First-principles data

Q: What does transition-state theory on rev-vdW-DF2//r²SCAN+rVV10 give for the reaction MoCl5 → MoCl4* + Cl* at a full inhibitor layer of methanesulfonic acid (bound by MeSO3H + OH* → CH3SO3* + H2O; 3.6 per nm²) on amorphous Al2O3 with 7.2 OH per nm² (1.11 nm² cell, gas at 10 Pa) (remark: not checked against measurements; one patch of a glass that a learned potential made; the slab has a lower form; with estimated vibrations)?
A: The log10 of the rate constant from the adsorbed state in s⁻¹ at 400 °C is -7.2.

Task: estimate the rev-vdW-DF2 result for BH2* → BH* + H* on Rh(111).
Answer: d_TS(B-H), breaking bond 1.80 Å, magnitude of the imaginary frequency at the transition state in the rigid-slab approximation 264 1/cm, net atomic Bader charges summed over the adsorbate in the transition state 0.21 e and ΔE_ZPE‡ for the forward reaction -0.03 eV

Q: What does PBEsol with a finer k-mesh on r²SCAN+rVV10 geometries give for a short-circuited W(110)/Hf0.5Zr0.5O2(001)/W(110) capacitor with a polar Pca2_1 film (8 cation planes thick, ordered alloy, bcc W strained to fit the film, abrupt single-domain model, polarization counted from cubic fluorite, with 1 O removed for each outermost cation at its top interface, at the top electrode) (remark: the same calculation in r2SCAN+rVV10 missed its lab check; includes any change in the interface's bonding)?
A: The switching-induced shift of the electron injection barrier (P away from minus toward the electrode) is 0.88 eV.

Q: What does r²SCAN give for an O atom (bonded to 2 In and 1 Zn; 3.23 Å from the defect) at an O vacancy holding one H (charge +1; as H on metal; the missing O was bonded to 1 In and 2 Zn; nearest metals Zn at 1.8 Å, Zn at 1.9 Å, In at 2.8 Å, Zn at 2.8 Å and Zn at 3.3 Å) in amorphous In-Ga-Zn oxide (In:Ga:Zn = 1:1:2) (remark: not checked against measurements; a learned potential made the glass; without the cell's charged background, about 0.2 eV higher per unit of positive charge; with the core hole its sign may differ)?
A: The initial-state oxygen 1s core-electron binding energy minus its mean value in the film without defects is -0.08 eV and the initial-state O 1s core-level shift (CLS) from the same atom's binding energy in the pristine structure is 0.36 eV.